Crystal, Case, Functional, Remark, Result
Q³ α-cristobalite SiO2(101) surface (4.9 SiOH nm⁻²), "band of the O-H stretch of weakly hydrogen-bonded OH bonded to Hf and Si (one mode per cell) at the reacting site after the step O-HfBr3* + H2S → O-HfBr2(SH)* + HBr (earlier: HfBr4 binds at O-H and loses Br as HBr), 1.6 nm² surface cell", rev-vdW-DF2, such values missed their lab check in r2SCAN+rVV10; the product may have lower forms, harmonic wavenumber 3452 1/cm
otherwise H-terminated Si(110), "band of the symmetric B-Cl stretch of Cl bonded to B (mixed with the Si-B stretch of B bonded to two Cl and Si; the higher in wavenumber of 2 such; one mode per cell) at the reacting site after the step BCl3(g) → BCl2* + Cl* (at two bonded surface atoms (bare Si and bare Si)), 1.3 nm² surface cell", DFT (PBEsol), the product may have lower forms, harmonic wavenumber 832 1/cm
β-Si3N4(0001) surface terminated with 6.0 NH2 and 6.0 NH per nm², "band of the symmetric N-C stretch of CH3 bonded to N (one mode per cell) at the reacting site after the step N-H* + Mo(NtBu)2(NMe2)2 → N-Mo(NtBu)2(NMe2)* + HNMe2, 1.5 nm² surface cell", r²SCAN+rVV10, such values missed their lab check in r2SCAN+rVV10; the product may have lower forms, harmonic wavenumber 975 1/cm; harmonic wavenumber with deuterium substituted for hydrogen 840 1/cm
ferroelectric orthorhombic hafnium(IV) oxide, "(H_i + La_Hf) complex, charge -2, C1 symmetry, local vibrational mode: the 3rd highest of 3", RPBE at r²SCAN's lattice, -, harmonic wavenumber 1199 1/cm